Calculated properties

formula	symmetry	theory	theoretical direct band gap [eV]
Rb2NaVBr6	Fm-3m	HSE	2.61
LaCoH4	No. 63	HSE	1.67